First-principles data

crystal  symmetry  system  method  remark  result
(100) surface of silicon, initially bare with p(2×2) buckled dimers, after addition of 10.2 chlorine atoms per square nanometer  -  one impact of a neutral 25 eV Ar atom, incident along the normal, on a line that passes 1.95 Å from Cl 1.1 Å below the top and 1.75 Å from Si 4.3 Å below the top, slab at 0 K, at the moment of the greatest force on the projectile  r2SCAN molecular dynamics  one trajectory, not a mean  force experienced by the projectile 13.2 eV/Å; projectile–Si nearest-neighbor distance 1.84 Å; depth of the incident particle beneath the highest host atom (negative when above) 3.99 Å; projectile KE 4.83 eV
vacancy-compensated Sc-doped Pca2₁ ZrO2, Sc on 6.25% of cation sites and vacancies on 1.56% of O sites  -  single-domain (111) epitaxial film at -1% in-plane biaxial strain, single Zr30Sc2O63 SQS, 1 ∥ long axis, 3 ∥ polarization defined relative to the fluorite phase  DFT (PBEsol)  not checked against measurements  piezoelectric constant e33 -1.47 C m⁻²; piezoelectric constant e31 -1.02 C m⁻²; piezoelectric constant e32 -1.66 C m⁻²; piezoelectric constant e15 -0.16 C m⁻²; piezoelectric constant e24 0.77 C m⁻²
gaseous Si(SiH3)⁺  -  singlet, cation of: (silyl)silicon  ωB97X-D3(BJ)  -  E_ZPE 0.647 eV; min. harmonic vib. freq. 285 cm⁻¹; maximum harmonic vibrational wavenumber 2281 cm⁻¹
process CoCl(g) + e⁻ → Co⁺(g) + Cl(g) + 2e⁻  -  -  PBE0-D3(BJ)//ωB97X-D3(BJ)  not checked against measurements; the double hybrid and the other functionals disagree  Eth (thermochemical, 0 K) 11.50 eV
4H-SiC  P63mc  vacancy–germanium complex (VSi–GeSi), most stable configuration on the diffusion path  DFT (PBEsol)  a rival form or path lies close; the pair may not be bound; the supercell may bias an open shell's anisotropy; not checked against measurements  algebraically smallest eigenvalue of Pij, the elastic dipole tensor, in the 0 charge state (positive if the crystal expands) -20.8 eV; median of the three elastic dipole tensor eigenvalues for the defect with charge 0 (positive when the crystal tends to expand) -10.7 eV; highest principal component of the elastic dipole tensor, P_max (charge state 0, positive for expansion of the host) 4.3 eV
AlN(0001) fully covered by NH2 and NH3 in a 3:1 ratio, one per top Al site  -  reaction N-H* + HfCpCl3 → N-Hf(C5H5)Cl2* + HCl (HfCpCl3 = trichloro(cyclopentadienyl)hafnium), A = 1.00 nm² per cell  ωB97M-V//r2SCAN+rVV10  not checked against measurements; the polar slab has an unscreened field  overall reaction energy, separated reactants to separated products -0.15 eV
underdense amorphous InGaZnO4 of density 4.75 g/cm³  -  In atom (neighbours O at 2.09, 2.10, 2.15, 2.19 and 2.23 Å; nearest metal Ga at 2.99 Å; 4.68 Å from the defect) at an O vacancy holding one H (charge 0; as H on metal; the missing O was bonded to 1 In, 1 Ga and 1 Zn; nearest metals Zn at 1.7 Å, Ga at 1.9 Å, In at 2.8 Å, Ga at 3.2 Å and Zn at 3.7 Å)  DFT (r2SCAN)  a learned potential made the glass; it may ionize in a larger cell; this form is never the stable one in HSE06  s-channel spin population in the atom's projector augmented-wave sphere 0.008 electrons; p-electron spin moment of the atom within its PAW sphere 0.000 electrons; d-projected spin population within the atomic PAW sphere 0.000 electrons
a free-standing (-111) film of 5 cation layers cut from monoclinic (P21/c) ZrO2  -  with 1 NH3 taken up on each face per 44 Å² cell  r2SCAN on r2SCAN+rVV10 geometries  not checked against measurements  E_surf (mean of both faces, relative to the crystal and free NH3 at 0 K) 0.7 J m-2; ΔE vs. bulk m-phase (P21/c) and free NH3 at 0 K 204.3 meV per cation; adsorption energy per NH3 relative to the bare film (negative if favorable) -1.115 eV
methylated amorphous SiO2 (a model of SiOCH), with 2.8 Si-CH3 and 1.4 OH per nm²  -  reaction Ru(cymene)(chd) → Ru(cymene)* + chd (Ru(cymene)(chd) = (1,3-cyclohexadiene)(p-cymene)ruthenium), 1.45 nm² cell, gas at 10 Pa  transition-state theory on rev-vdW-DF2//r2SCAN+rVV10  this method missed its lab check on sticking probabilities; a higher saddle may lie on the way; a lower path may exist; an upper limit; one patch of a glass that a learned potential made; the slab may have a lower form; with estimated vibrations  base-10 logarithm of the per-site net rate in s⁻¹ at 150 °C, assuming no competing reactions -37.6; base-10 logarithm of the per-site net rate in s⁻¹ at 250 °C, assuming no competing reactions -31.0; base-10 logarithm of the per-site net rate in s⁻¹ at 350 °C, assuming no competing reactions -26.5; base-10 logarithm of the per-site net rate in s⁻¹ at 450 °C, assuming no competing reactions -23.3
the aqueous conversion of [Co(OH)2(H2O)4]⁺ (octahedral, singlet) to [Co(OH)2(H2O)3]⁺ (trigonal bipyramidal, quintet)  -  balanced by liquid water  PBE0-D3(BJ)/SMD//B3LYP-D4 with no outer waters  not checked against measurements  standard Gibbs energy difference (products − reactants) at 25 °C -35.0 kJ mol⁻¹
antiparallel bilayer of WS2 on MoS2 midway between AbA BaB and AbA CbC stacking  -  stacking order: bottom → top, anions: uppercase, lattices: strained to match, doping: symmetric dual gate, carrier temperature: 300 K, geometry: fixed  rev-vdW-DF2  not checked against measurements  electronic free energy relative to AbA BaB stacking with 3×10¹³ electrons per cm² 21.91 meV per unit cell
Pt  Fm-3m  ruthenium replacing platinum at the intrinsic stacking fault on the (111) plane  PBEsol on r2SCAN geometries  not checked against measurements; this method finds another magnetic state  segregation energy at the site closest to the fault plane (negative = bound) 0.014 eV; ΔE_seg (most favorable site near the fault, negative = segregation favored) -0.028 eV
V_N defect in the TaN(001)–a-HfO2–TaN(001) sandwich  -  electrode side of interface 1, 4.5 Å from the interface, 6 Ta neighbours, 8.0×10¹³ /cm²  DFT (r2SCAN)  one site in one model; only its sign was checked against measurements  Δφbn (positive if EWF rises) 0.00 eV
Ti-doped polar orthorhombic ZrO2 (Pca2₁) with Ti on 6.25% of cation sites  -  (111) layer under equibiaxial strain of -1%, one Zr30Ti2O64 special quasi-random cell, domain-wall-free switching with interchange of spacer and polar sublayers  DFT (r2SCAN)  the same calculation in r2SCAN+rVV10 missed its lab check; real films switch at far lower fields  forward intrinsic coercive field (maximum-slope estimate from the switching path) 8.8 MV/cm; intrinsic coercive field from max. dE/dP along the path, backward switching 8.6 MV/cm
H/Si0.5Ge0.5(100)-(2×1) at a coverage of one H on each dimer atom  -  etch step (*Ge)2(*SiH)GeH + F(g) → (*Ge)2(*SiH)Ge• + HF(g) (F• taking H), simulation cell of 1.22 nm²  rev-vdW-DF2//r2SCAN+rVV10  r2SCAN+rVV10 missed its lab check on barriers; no saddle was found; one random arrangement of the alloy; semilocal DFT tends to lower or remove radicals' barriers  overall Ea (max. rise from any state to a later one, incl. desorption) 0.21 eV
CsCl-type IrAl 1/2[1 -1 1](3 1 0) antiphase boundary  -  -  DFT (r2SCAN)  -  interface excess volume per area 0.27 Å; min. Al-Al interatomic distance, d_min 2.77 Å; nearest-neighbor Al-Ir distance (shortest) 2.47 Å; min. Ir-Ir interatomic distance, d_min 2.78 Å